At the DD-RSH-CAM level, a neutral selenium antisite on the tellurium site (site 2 of 3) in Cd6S2SeTe3 [P3m1, no. 156] (36-atom cell) shows a calculated widest band gap in the vicinity of the Fermi level of 1.223 eV and a calculated HOMO-LUMO gap of 1.223 eV. According to DD-RSH-CAM, aluminum on the indium site (site 1 of 4) in In2SSe [P6_3mc, no. 186] (1 in 24) has a calculated widest band gap in the vicinity of the Fermi level of 1.732 eV and a calculated HOMO-LUMO gap of 1.732 eV. At the HSE level, phosphorus on the carbon site (site 3 of 5) in C5Si4Ti [Cm, no. 8] (10% P) shows a calculated widest band gap in the vicinity of the Fermi level of 1.785 eV and a calculated HOMO-LUMO gap of 0.000 eV. According to HSE, manganese on the titanium site in Ruddlesden–Popper O7Sr3Ti2 (1 in 8) has a calculated widest band gap in the vicinity of the Fermi level of 3.013 eV, a calculated HOMO-LUMO gap of 3.013 eV, a total spin moment m_s of the cell of 3 Bohr magnetons and a largest single-site spin moment (m_max) of 2.729 Bohr magnetons. In experiments on undoped O7Sr3Ti2 (layered perovskite, I4/mmm), the band gap is 3.2 eV. At the HSE level, Ag substituting for Si in reidite (ZrSiO4) [I41/a] (1 in 4) shows a calculated widest band gap in the vicinity of the Fermi level of 3.420 eV, a calculated HOMO-LUMO gap of 1.506 eV, a total spin moment m_s of the cell of 1 Bohr magnetons and a largest single-site spin moment (m_max) of 0.263 Bohr magnetons. In the lab, undoped ZrSiO4 (phase not stated) shows a band gap of 6.5 eV (approximate). At the r2SCAN0 level, Ag2AsBa2Sb [P-6m2, no. 187] (remark: doubtful) shows a calculated widest band gap in the vicinity of the Fermi level of 1.240 eV. At the LDA level, MgO8Sc4Zn [R3m, no. 160] shows a calculated widest band gap in the vicinity of the Fermi level of 3.844 eV and a calculated HOMO-LUMO gap of 3.844 eV. At the TASK level, a neutral Ge vacancy (site 2 of 2) in GeSi3 [P31m] (72-atom cell) shows a calculated widest band gap in the vicinity of the Fermi level of 0.288 eV and a calculated HOMO-LUMO gap of 0.000 eV. At the GW (G0W0@r2SCAN) level, sodium on the rubidium site in KRbS [Pnma, no. 62] (1 in 8) shows a calculated widest band gap in the vicinity of the Fermi level of 3.900 eV and a calculated HOMO-LUMO gap of 3.900 eV. According to HISS, a neutral In vacancy (site 5 of 6) in In2NP [Cm] (36-atom cell) (remark: doubtful: the moment doesn't fit the electron count, so bands are partly filled on this k-mesh) has a calculated widest band gap in the vicinity of the Fermi level of 0.387 eV, a calculated HOMO-LUMO gap of 0.000 eV, a total spin moment m_s of the cell of 2.501 Bohr magnetons and a largest single-site spin moment (m_max) of 0.797 Bohr magnetons. At the HSE level, Cs2GeSe3 [C2/m, no. 12] shows a calculated widest band gap in the vicinity of the Fermi level of 2.690 eV and a calculated HOMO-LUMO gap of 2.690 eV. According to PBE0, Fe2SeTe3 [Pm, no. 6] has a calculated widest band gap in the vicinity of the Fermi level of 1.876 eV and a calculated HOMO-LUMO gap of 1.876 eV. At the r²SCAN level, bismuth on the germanium site in wurtz-stannite Ag2CdGeS4 (1 in 4) shows a calculated widest band gap in the vicinity of the Fermi level of 0.894 eV and a calculated HOMO-LUMO gap of 0.117 eV. Experiment gives undoped Ag2CdGeS4 (orthorhombic, Pna2_1, Pna21) a band gap of 2.32 eV. At the DD-PBE0 level, Sr2ZnO3 [Immm] shows a calculated widest band gap in the vicinity of the Fermi level of 3.112 eV and a calculated HOMO-LUMO gap of 3.112 eV. At the HSE level, a neutral tellurium vacancy defect (site 2 of 5) in CdHg3Te5Zn [Cm, no. 8] (30-atom cell) shows a calculated widest band gap in the vicinity of the Fermi level of 0.725 eV and a calculated HOMO-LUMO gap of 0.725 eV. At the HSE level, a nanosheet of Pt3S2Se6V shows a calculated widest band gap in the vicinity of the Fermi level of 1.074 eV, a calculated HOMO-LUMO gap of 1.074 eV and a largest single-site spin moment (m_max) of 1.284 Bohr magnetons.